Simulation summary

## LiTaFeSn (space group #216)
PBEsol results
V/N: 14.1 Å³/atom